Simulation summary

With PBEsol, we obtain for pyrite-type RuS2 (Pa-3) (at 6 GPa) a conduction-band effective mass of 0.33 mₑ. Calculations on LiLaSn$_2$O$_6$ (Pmm2) with PBE yield a conduction-band effective mass of 0.22 mₑ.